DFT results

isotropic Eliashberg theory in PBEsol predicts that tetragonal CaPdH2 in P4/mmm has a superconducting critical temperature Tc from the isotropic Eliashberg equations of 0.2 K. PBEsol predicts that tetragonal Mg2Ru2Al in I4/mmm has a density of 5.92 g/cm³ and a N(EF) of 1.10 per eV per atom. r2SCAN predicts that cubic Pb2AlTaO6 in Fm-3m has a ΔEf of -2.4 eV atom⁻¹. r2SCAN gives cubic MgSn3SbTe3 in Pm-3m a mean atomic volume of 30 Å^3/atom. r2SCAN predicts that tetragonal SrAu2Al2 in P4/nmm has a calculated E_gap of 0.0 eV. r²SCAN+rVV10 gives tetragonal Cs3Ca2Br7 in I4/mmm a mean atomic volume of 38 Å^3/atom. PBEsol predicts that triclinic ScAl3O6 in P1 has an ε(0) of 6. r²SCAN+rVV10 gives rhombohedral Ca2P in R-3m a ΔEf of -1.0 eV atom⁻¹. r²SCAN+D4 predicts that monoclinic HfZrSe2S4 in Pm has a mean atomic volume of 22 Å^3/atom. r2SCAN predicts that cubic ThHg3 in Fm-3m has a net spin moment of 0.0 Bohr magnetons per atom. r2SCAN predicts that hexagonal NaZn4Al in P-6m2 has a ΔEf of 0.0 eV atom⁻¹. PBEsol, fully quasi-harmonic predicts that β-PrIr2Si2 has a mean linear thermal expansion coefficient at room temperature (full QHA, PBEsol) of 7.2 ppm/K.